crystal  case  functional  remark  adiabatic ionization energy [eV]
gaseous VCl3(NMe2)  name: trichloro(dimethylamido)vanadium  ωB97M-V//ωB97X-D3(BJ)  not checked against measurements; the double hybrid and the other functionals disagree  8.59